Simulation summary

Task: estimate the r2SCAN+rVV10 result for the (100) pyrite-type MgSe2 surface [Pa-3].
Answer: E_vac − E_VBM 5.68 eV

Task: estimate the r2SCAN result for Zr5O2 [C2/c].
Answer: intermediate principal plasma energy normalized to the largest 0.74, planar-surface α_s 46 %, luminous transmittance in daylight (200 nm film) 0.00 %, Q_LSP (−ε′/ε″) at 555 nm 0.00, R at 555 nm 50 % and 555 nm reflectivity contrast between light polarizations 4 points

Q: What does rev-vdW-DF2 give for LiBa2Zn [R3m]?
A: The volume is 39.8 Å³/atom.

Q: What does r2SCAN give for rock-salt PrN [Fm-3m] (remark: 4f moments left out)?
A: The total magnetic moment per atom is 0.00 Bohr magnetons per atom.

Task: estimate the Meep, on r2SCAN result for Th3Co2Sn7 [Cmmm].
Answer: extinction ratio of the wire-grid polariser at a wavelength of 193 nm 17.7 dB and WGP transmittance at 193 nm 34 %

Q: What does G₀W₀@r2SCAN give for CdIn2GeN4 [Pmn21]?
A: The theoretical E_g,dir − E_g (G0W0, no excitonic effects) is 0.00 eV.

Q: What does r2SCAN+rVV10 give for Hg5Pb [Pmmn]?
A: The G is 3 GPa and the E-modulus is 10 GPa.

Task: estimate the r2SCAN+rVV10 result for CaPb3Te4 [R-3m].
Answer: bulk modulus B 44 GPa

Task: estimate the r2SCAN result for the (011) LiYSiO4 surface [P21/c].
Answer: γ_surf 0.99 J/m^2

Q: What does r2SCAN give for Li5MgIn2 [R-3m]?
A: The G is 22 GPa and the E-modulus is 53 GPa.

Task: estimate the r2SCAN, with independent particles result for AcMn2O6 [P-31m].
Answer: film k at 365 nm 0.67 and thin-film refractive index (n) at λ = 365 nm 3.04

In the lab, PtSn (P63/mmc) shows a density of 13.18 g/cm³ (niggliite, nickeline group).
Task: estimate the r2SCAN result for NiAs-type PtSn [P63/mmc].
Answer: theoretical density 12.84 g/cm3, ΔE vs. competing phases -84 meV atom⁻¹, crystal binding energy relative to isolated atoms 5.08 eV per atom and DOS at the Fermi level 0.34 per eV per atom

Q: What does OFR2 give for Mn3CoSi4 [R3]?
A: The formation energy per atom is -0.45 eV per atom.

Task: estimate the Boltzmann equation in PET-OMat, on a structure that the potential relaxed and DFT didn't result for fergusonite gadolinium niobate (temperature: 300, grain: 20) (remark: without scattering by spins).
Answer: κ_ph,b (300 K, MLIP + BTE) 2.27 W m-1 K-1, c-axis lattice thermal conductivity at 300 K from the Boltzmann transport equation with a machine-learned potential 3.23 W m-1 K-1 and mean phonon thermal conductivity κ_ph at 300 K and 20 nm grain size from the Boltzmann transport equation with a machine-learned interatomic potential 2.03 W m-1 K-1

Q: What does r2SCAN+rVV10 give for AgAl3Sb2Te2 [P-4m2]?
A: The volume is 29.8 Å³/atom.

Task: estimate the r2SCAN result for ordered ScMg0.75Zn0.25 [P4/mmm] (remark: the magnetic order is undecided).
Answer: total magnetic moment per atom 0.00 Bohr magnetons per atom

Q: What does r2SCAN give for the (111) L12 PtCu3 surface?
A: The γ_surf is 1.61 J/m^2.

Q: What does r2SCAN give for the (100) surface of LiBa3Zr5Ta3O21 [Cmc21] (remark: may be polar)?
A: The γ_surf is 1.39 J/m^2.

Q: What does r2SCAN+rVV10 give for Er3ScS6 [P21/m]?
A: The volume is 21.3 Å³/atom.

Q: What does HSE06 give for Cu2BeSnS4 [I-4]?
A: The theoretical bandgap is 1.75 eV.

Q: What does DD-r2SCANH with spin-orbit coupling give for alpha-zinc pyrovanadate?
A: The DD-r2SCANH minimum direct gap minus fundamental gap is 0.13 eV.

Task: estimate the r2SCAN result for HfZnAl2 [Cmcm].
Answer: volume 16.7 Å³/atom

Task: estimate the Boltzmann equation in PET-MAD, on a structure that the potential relaxed and DFT didn't result for MgHg2ZnTe4 [I-4] (temperature: 300).
Answer: coherence (tunnelling) conductivity normalised to total κ_L at 300 K (BTE, MLIP force constants) 5.00 %, four-phonon scattering rate normalized to the total rate for heat-carrying phonons at 300 K (BTE with MLP force constants) 28.0 %, mean free path above which phonons carry half of the heat at 300 K (Boltzmann transport, machine-learned potential) 102.3 nm, aa component of the lattice thermal conductivity tensor at 300 K (phonon Boltzmann equation, ML interatomic potential) 1.30 W m-1 K-1, κ_ph,b (300 K, MLIP + BTE) 1.30 W m-1 K-1 and c-axis lattice thermal conductivity at 300 K from the Boltzmann transport equation with a machine-learned potential 1.39 W m-1 K-1

Q: What does r2SCAN give for TiGeO4 [Cmmm]?
A: The formation energy per atom is -2.56 eV per atom.